Computed values

Task: estimate the PET-MAD, harmonic (on a structure that the potential relaxed and DFT didn't) result for Ba3Si2O7 [C2/m, no. 12].
Answer: lowest Γ-point optical phonon frequency from a machine-learned potential (negative if imaginary) -32 1/cm, maximum phonon frequency at Γ from a machine-learned interatomic potential (no NAC) 975 1/cm, lowest phonon frequency at cell-doubling wavevectors from a machine-learning potential (negative if imaginary) -14 1/cm, MLIP minimum phonon frequency ω_min (negative if imaginary, otherwise 0) -32 1/cm and phonon ω_max (MLIP) 1007 1/cm